First-principles data

* reaction Al(CH3CH(CH2)CH3)(N(CH3)2)* → Al(N(CH3)2)* + CH3CH(CH2)CH3* on Al-terminated D023-ZrAl3(110): rev-vdW-DF2 dTS(Al-C), breaking bond 2.42 Å, magnitude of the imaginary vibrational wavenumber at the saddle point, slab kept rigid 120 cm⁻¹, q_Bader(ads) at the TS -0.91 e, zero-point vibrational energy correction to the forward reaction barrier -0.05 eV